CO adsorption on Si0.5Ge0.5(100), each dimer OH-terminated at Si and H-terminated at Ge, in an alternating (zigzag) arrangement along the row, coverage 0.82 per nm², reacted: its C on 1 Ge and 1 Si, inserted into a surface bond, and in the surface 1 Ge-Si bond opened | rev-vdW-DF2//r2SCAN+rVV10 (remark: not checked against measurements; one random arrangement of the alloy; other products may be lower) | ΔE_ads, reactive, from the gas phase (exothermic < 0) -0.42 eV
amorphous 1:1:4 indium-gallium-zinc oxide, O atom (bonded to 1 Ga and 2 Zn at 1.78 to 1.93 Å), pristine, quenched model 4 | LAK on r2SCAN geometries (remark: such values missed their lab check; a learned potential made the glass) | nuclear quadrupole coupling constant C_Q of ¹⁷O 4.53 MHz
reaction Ru(tmm)(CO)3(g) + 4 HCOOH(g) → Ru(s) + 11 CO(g) + 7 H2(g), tmm: trimethylenemethane | ωB97M(2) with measured sublimation enthalpies (remark: the same calculation in ωB97M-V missed its lab check) | ΔHr at 298 K 7.66 eV
OH-terminated amorphous HfO2 (6.7 OH nm⁻²), SnCl4 adsorbed, surface cell area 1.19 nm², p = 10 Pa | transition-state theory on optB88-vdW//r2SCAN+rVV10 (remark: not checked against measurements; one patch of a glass that a learned potential made) | log10 of the fractional coverage of physisorbed or chemisorbed intact molecules in equilibrium with the gas at 250 °C, not counting reactions 0.0